Simulation summary

| Compound | Symmetry | System | Method | Result |
|---|---|---|---|---|
| ordered Sc2Se1.5Te1.5 | #166 | - | r²SCAN+D3(BJ) | electron effective mass m* 0.60 m0 |
| Ag2ZnSiSe2Te2 | #5 | -2% [100] uniaxial strain | r²SCAN | elastic strain energy 1.411 meV per atom; uniaxial stress (+ tensile, − compressive) -0.811 GPa |